compound  symmetry  case  theory  remark  result  observed
B2 MnPd  -  under biaxial strain of -1.2% in the (001) plane  HSE  not the ground state  theoretical E_g 0.0 eV  unstrained MnPd (P4/mmm): band gap 0 eV (metallic, no gap)
HfZrIr2Co2In2  P-4m2  -  GGA-PBEsol  -  net magnetic moment μ 0.3 μB per atom  -
Na2HfF6 (sodium hexafluorohafnate)  Immm  -  GGA-PBEsol  -  bulk modulus B_0 55 GPa  -
C2H6Cl5SeTa  Cmc21  under biaxial strain of -1% in the (001) plane  HSE06+D3  -  theoretical E_g 3.3 eV  -
FrKMnF5  Pmmm  +1.8% shear strain between [001] and [100]  M05-2X  -  theoretical E_g 9.5 eV  -
Fe2Ga2O5  P-3m1  NSP calculation  HSE  -  theoretical E_g 0.0 eV  -
ZrMn6GaPb5  P-6m2  -  SevenNet-0 (machine-learned potential)  not the ground state  stiffness matrix element C44 23.09 GPa; VRH Poisson's ratio 0.267; polycrystalline longitudinal elastic wave velocity v_l 3.295 km s⁻¹; polycrystalline transverse sound velocity 1.857 km s⁻¹; Debye temperature Θ_D from the average sound velocity 231.3 K  -
Cd2GaBiO6  R3  -  HSE  -  a-axis length 5.504 Å; c lattice constant 13.95 Å; density 8.159 g cm⁻³; mean NN distance 2.057 Å  -
AsSI  P-1  -  vdW-DF  -  hole effective mass (harmonic mean over directions) 0.813 m₀  -
Ti3C2N  Immm  under 9 GPa pressure  revTPSS  -  electronic density of states near the Fermi level (within about 0.2 eV) 0.253 states/eV per atom  -
BaCr2O5  Pmmn  -  r²SCAN+rVV10  -  atomic volume 14 Å3/atom  -
BaZnCd6  P4/mmm  +2% biaxial strain in the (110) plane  MS-B86bl  -  electronic density of states near the Fermi level (within about 0.2 eV) 0.465 states/eV per atom  -
Pb2Sn3HgTe6  C2/m  -1.6% uniaxial strain along [010]  GGA-PBEsol  -  atomic volume 31 Å3/atom  -
CH7P7O4  Pc  -  r²SCAN+D3(BJ)  -  theoretical E_g 1.3 eV  -
ordered In0.625Ga0.375Sb0.5As0.5  R3m  -  r²SCAN  -  formation enthalpy -0.3 eV atom⁻¹  -
Ba2IrScO6  Fm-3m  -  GGA-PBEsol  -  atomic volume 13 Å3/atom  -
2H-YCuO2  P63/mmc  -  HSE  -  strong-absorption edge at α = 10 × 10⁴ cm⁻¹ 4.168 eV; reflectance (589 nm) 11.22 %; refractive index at a wavelength of 589 nm 2.007; k (589 nm) 0.000; refractive index at a wavelength of 193 nm 1.642  -
HfIr  P4/mmm  -  PET-OMat-S (machine-learned potential)  -  bulk modulus B_0 203 GPa  -
TaRh6Au2  Immm  -  PET-MAD-S 1.6 (machine-learned potential)  -  softest optical mode frequency at q = 0 (negative if unstable) 84.29 cm^-1  -
LaInSe2  R3m  -  PET-OMAD-S (machine-learned potential)  -  formation enthalpy -1.2 eV atom⁻¹  -
Hf4V5  I4/mmm  -  r²SCAN  -  atomic volume 18 Å3/atom  -
ordered Mg0.5Hg0.5S  P3m1  -  HSE  -  theoretical E_g 1.7 eV  -
ordered Mg0.5Hg0.25Cd0.25Se  P3m1  -  MACE-MPA-0 (machine-learned potential)  -  bulk modulus B_0 42 GPa  -
RuBi6O12  R-3  -  GGA-PBEsol  -  atomic volume 15 Å3/atom  -